Relaxed structures from a DFT study of the aqueous equilibrium [Al(H2O)6]³⁺ + C6H15NO3 ⇌ [Al(C6H15NO3)(H2O)5]³⁺ + H2O; ligand, in any protonation state: triethanolamine

They can include metastable forms and fragments. Learned potentials proposed many of the starting structures.

A dissolved species (1 Al, 6 C, 25 H, 1 N and 8 O atoms, charge +3, singlet), relaxed in B3LYP-D4 in a continuum of water:
41
pbc="F F F"
Al -0.896 -0.999 1.69
N 0.639 1.28 -1.129
C 0.401 2.315 -0.058
C -0.599 1.78 0.96
O -0.119 0.578 1.493
C 2.063 1.25 -1.609
C 2.954 0.486 -0.645
O 2.551 -0.879 -0.504
C -0.371 1.387 -2.238
C -0.452 0.131 -3.081
O -0.685 -0.985 -2.218
H 0.062 3.238 -0.545
H 1.361 2.504 0.436
H -1.591 1.655 0.488
H -0.712 2.555 1.74
H 2.403 2.288 -1.724
H 2.081 0.766 -2.593
H 2.926 0.918 0.364
H 3.989 0.543 -1.014
H -1.339 1.583 -1.762
H -0.099 2.251 -2.858
H 0.47 -0.039 -3.658
H -1.284 0.262 -3.792
O -1.946 -1.007 0.08
O -0.048 -1.339 3.433
O -2.438 -0.262 2.629
O 0.546 -1.926 0.867
O -1.74 -2.741 2.018
H -1.494 -0.982 -0.815
H -0.246 -0.724 4.16
H -2.085 -3.257 1.27
H -2.345 0.575 3.114
H 0.503 -2.863 0.623
H 2.677 -1.353 -1.342
H -0.723 -1.806 -2.731
H -3.043 -0.829 3.135
H 0.917 -1.462 3.431
H -2.71 -0.412 0.036
H 0.47 0.375 -0.665
H -1.341 -3.365 2.648
H 1.294 -1.491 0.363

A dissolved species with 12 outer waters (1 Al, 6 C, 49 H, 1 N and 20 O atoms, charge +3, singlet), relaxed in B3LYP-D4 in a continuum of water:
77
pbc="F F F"
Al -0.591 -0.162 1.272
N 0.919 2.057 -1.57
C 0.712 3.133 -0.532
C -0.24 2.633 0.548
O 0.26 1.439 1.09
C 2.341 1.969 -2.048
C 3.281 1.399 -0.994
O 2.996 0.039 -0.667
C -0.085 2.184 -2.683
C -0.248 0.932 -3.525
O -0.703 -0.173 -2.742
H 0.34 4.031 -1.042
H 1.687 3.36 -0.089
H -1.252 2.498 0.133
H -0.306 3.428 1.313
H 2.653 2.984 -2.331
H 2.356 1.336 -2.942
H 3.235 1.971 -0.059
H 4.305 1.484 -1.388
H -1.042 2.44 -2.211
H 0.232 3.026 -3.314
H 0.687 0.655 -4.033
H -0.992 1.168 -4.302
O -1.694 0.102 -0.261
O 0.556 -0.61 2.805
O -1.931 0.504 2.434
O 0.699 -1.038 0.171
O -1.467 -1.882 1.482
H -1.32 -0.007 -1.172
H 0.516 0.028 3.567
H -1.818 -2.36 0.687
H -1.869 1.383 2.903
H 0.622 -1.965 -0.174
H 3.271 -0.55 -1.425
H -0.08 -0.937 -2.87
H -2.886 0.225 2.339
H 1.517 -0.648 2.55
H -2.682 0.09 -0.322
H 0.718 1.17 -1.084
H -1.068 -2.547 2.1
H 1.535 -0.617 -0.154
O 3.59 -1.465 -2.778
H 4.124 -2.255 -2.604
H 2.685 -1.802 -2.993
O 0.361 -3.474 -0.882
H 0.749 -4.278 -0.506
H -0.622 -3.571 -0.826
O 2.308 2.136 2.639
H 2.888 1.353 2.589
H 1.553 1.879 2.032
O 0.987 -2.212 -3.169
H 0.785 -2.816 -2.409
H 0.767 -2.707 -3.973
O -4.45 -0.242 2.048
H -4.5 -0.328 1.07
H -4.638 -1.127 2.394
O -2.326 -3.228 -0.692
H -2.659 -2.689 -1.453
H -2.965 -3.944 -0.562
O 3.183 -0.511 2.076
H 3.828 -1.181 2.348
H 3.275 -0.419 1.101
O -3.112 -1.556 -2.715
H -3.447 -1.884 -3.563
H -2.306 -1.025 -2.917
O -4.332 -0.121 -0.732
H -4.76 0.678 -1.075
H -4.092 -0.661 -1.523
O -1.611 2.692 3.886
H -0.764 2.35 4.263
H -1.365 3.48 3.378
O 0.676 1.393 4.627
H 1.389 1.771 4.04
H 1.06 1.306 5.513
O -0.192 -3.294 3.376
H 0.316 -2.461 3.444
H 0.453 -3.96 3.09
